Computed values

bare Si(100), with buckled dimers (p(2×2)), Cl atom (in Cl4Ta; bonded to Ta, and to Si of the surface) of reacted TaCl5 (split into Cl4Ta (on Si) and Cl (on Si)), coverage 0.85 per nm² / PBEsol ΔSCF on r2SCAN+rVV10 geometries (remark: not checked against measurements; other products may be lower) / shift in chlorine 2p3/2 binding energy from the average for nonequivalent chlorine atoms bonded to tantalum in TaCl₅ vapor -1.42 eV
isolated slab with 12 metal-atom layers built from bulk P42/nmc HfO₂ in the (001) orientation, orientation given in the axes of a 3.6 × 3.6 × 5.2 Å cell, both faces clean / r2SCAN+rVV10 (remark: not checked against measurements) / bond length averaged over cation layer 1 as counted from each of the two surfaces 2.037 Å / bond length averaged over cation layer 2 as counted from each of the two surfaces 2.101 Å / bond length averaged over cation layer 3 as counted from each of the two surfaces 2.129 Å / bond length averaged over cation layer 4 as counted from each of the two surfaces 2.137 Å / bond length averaged over cation layer 5 as counted from each of the two surfaces 2.140 Å / bond length averaged over cation layer 6 as counted from each of the two surfaces 2.141 Å
adsorbate-free m-ZrO₂(-111), etch step *ZrBr + HBr(g) → *ZrBr-Br + H (on 1 O) (HBr splitting its H-Br bond; once the site has reacted with 1 HBr), simulation cell with a 1.33 nm² cross-section parallel to the surface / r2SCAN+rVV10 / zero-point energy change upon adsorption prior to reaction 0.02 eV
Cu at the (11-21)[1-100] symmetric tilt boundary in hexagonal close-packed Ru, solute in place of Ru, solute density per area 1.19 nm⁻² / LAK + Landauer transport (remark: the same calculation in r2SCAN missed its lab check on pure metals' clean boundaries; may not be converged) / increase in resistance-area product over the clean boundary 0.065 fΩ m² / resistance–area product (RA) 0.462 fΩ m² / mean electron reflectance 42.0 % / Landauer G/A 0.9092 ×10¹⁵ S/m²